Simulation summary

Compound	Symmetry	Method	Result
Sr<sub>2</sub>AgBiO<sub>6</sub>	P2<sub>1</sub>/c	r2SCAN meta-GGA	rms vibrational amplitude of silver along a single axis at T = 0 K 0.034 Å; rms vibrational amplitude of strontium along a single axis at T = 0 K 0.042 Å; rms vibrational amplitude of bismuth along a single axis at T = 0 K 0.028 Å; rms vibrational amplitude of oxygen along a single axis at T = 0 K 0.060 Å
HgO<sub>2</sub>	C2/m	r²SCAN+rVV10	rms vibrational amplitude of mercury along a single axis at T = 0 K 0.038 Å; rms vibrational amplitude of oxygen along a single axis at T = 0 K 0.069 Å